Within GGA-PBEsol, Pb2CdS2Se (I4/mmm, #139) is found to have a density of states within about 0.4 eV of the Fermi level of 0.124 states/eV per atom, a shear modulus (Hill average) of 25.29 GPa, a Young's modulus (Hill average) of 66.45 GPa, an elastic constant C11 of 95.18 GPa, an elastic constant C12 of 55.18 GPa and an elastic constant C13 of 26.07 GPa. Within rVV10, 1T-TiSe2 is found to have a density of states within about 0.4 eV of the Fermi level of 0.388 states/eV per atom. A neutral interstitial O atom in Nb5Au2 (I4/mmm, #139) (35 atoms/cell) was studied in r²SCAN, where its density of states within about 0.4 eV of the Fermi level equals 0.785 states/eV per atom. Within rev-vdW-DF2, Sr substituting for Ba in BaMg5Al2 (Immm) (25% Sr) is found to have a density of states within about 0.4 eV of the Fermi level of 0.429 states/eV per atom. A neutral interstitial C atom in AuSn3Te4 (R3m, #160) (32 atoms/cell) was studied in HSE, where its density of states within about 0.4 eV of the Fermi level equals 0.335 states/eV per atom. Na substituting for Ca in C15 CaPd2 (Fd-3m) (25% Na) was studied in SCAN, where its density of states within about 0.4 eV of the Fermi level equals 0.444 states/eV per atom. A Se-for-S substitution in B1 YS (12.5% Se substitution) was studied in r²SCAN, where its density of states within about 0.4 eV of the Fermi level equals 0.415 states/eV per atom. Neutral Ga on the Au site in SrAu2ZnGa (I-4m2, #119) (25 atoms/cell) was studied in vdW-DF-C09, where its density of states within about 0.4 eV of the Fermi level equals 0.440 states/eV per atom. Within r²SCAN, a Si-for-C substitution (next to 2 Cr, 3 Ta and 1 Ti) in Ti2CrTa3C6 (P-1, #2) (1 of 12 replaced) is found to have a density of states within about 0.4 eV of the Fermi level of 0.295 states/eV per atom, a net spin moment of the cell of 0.005 μB and a largest spin moment on one atom of 0.006 μB. Within rev-vdW-DF2, a neutral vacancy on the Sn sublattice (site 4 of 7) in SnGe (R3m, #160) (42 atoms/cell) is found to have a density of states within about 0.4 eV of the Fermi level of 0.224 states/eV per atom. A Cd-for-Mn substitution in CuMnTe2 (P-4m2, #115) (25% Cd substitution) was studied in LAK, where its density of states within about 0.4 eV of the Fermi level equals 0.513 states/eV per atom, its spin polarisation near the Fermi level equals 43.60 % and its largest spin moment on one atom equals 4.256 μB. Within r²SCAN+D3(BJ)-ATM, a neutral vacancy on the P sublattice in Sc2PBi (R-3m, #166) (28 atoms/cell) is found to have a density of states within about 0.4 eV of the Fermi level of 0.390 states/eV per atom. Within r²SCAN, Ni4AuAl3 (P4/mmm) is found to have a density of states within about 0.4 eV of the Fermi level of 0.466 states/eV per atom. Hf3O (R-3c, #167) was studied in r²SCAN, where its density of states within about 0.4 eV of the Fermi level equals 0.390 states/eV per atom. A Si-for-Ge substitution in Ca3Ru4Ge4 (I-43m, #217) (1 of 12 replaced) was studied in r²SCAN+SOC, where its density of states within about 0.4 eV of the Fermi level equals 0.487 states/eV per atom. Within r²SCAN-L, a neutral Al-on-Fe antisite in BaFe2Al9 (P6/mmm) (24-atom cell) is found to have a density of states within about 0.4 eV of the Fermi level of 0.309 states/eV per atom. Within r²SCAN, an Au-for-Mg substitution in Ba2MgAg7 (P-4m2, #115) (1 of 4 replaced) is found to have a density of states within about 0.4 eV of the Fermi level of 0.355 states/eV per atom. Within r²SCAN, Au substituting for Pd in Y3IrPd2Al3 (P31m) (1 in 6) (remark: doubtful: the average over energy may be far from the value at the Fermi level itself, and can even change the other way) is found to have a density of states within about 0.4 eV of the Fermi level of 0.649 states/eV per atom. A La-for-Y substitution (11-fold site) in Y6GaBi2 (P31m, #157) (1 of 18 replaced) was studied in r²SCAN+SOC, where its density of states within about 0.4 eV of the Fermi level equals 1.203 states/eV per atom. A Ti-for-vanadium substitution in Zr2V3Cr (R-3m, #166) (1 of 12 replaced) was studied in HSE, where its density of states within about 0.4 eV of the Fermi level equals 0.790 states/eV per atom. Nb6WRh (Pm-3, #200) was studied in HSE, where its density of states within about 0.4 eV of the Fermi level equals 0.749 states/eV per atom. A neutral vacancy on the In sublattice (14-fold site) in Rh2In5 (C2/m, #12) (28 atoms/cell) was studied in r²SCAN, where its density of states within about 0.4 eV of the Fermi level equals 0.321 states/eV per atom. Neutral interstitial Ga in In5GaN4As2 (Cm, #8) (24 atoms/cell) was studied in GGA-PBEsol (remark: doubtful: it relaxed to a cell whose proportions differ from the given one's by over 8%), where its density of states within about 0.4 eV of the Fermi level equals 0.128 states/eV per atom. Ti2InS (R3m, #160) was studied in BLYP, where its density of states within about 0.4 eV of the Fermi level equals 0.794 states/eV per atom.